Na2TaNbO6 (Pmm2), at 6 GPa
functional: HSE06@PBE
calculated smallest direct gap: 4.088 eV

NaLiTa₂O₆ (R32)
functional: vdW-DF-cx
calculated smallest direct gap: 3.081 eV

CdS (P6₃mc), at the lattice parameters of CdSe
functional: HSE06@PBE
calculated smallest direct gap: 1.688 eV
expt.: unstrained CdS (hexagonal, P63mc): band gap = 2.42 eV

GaAlN₂ (P3m1)
functional: GW (G0W0 from PBE)
calculated smallest direct gap: 4.284 eV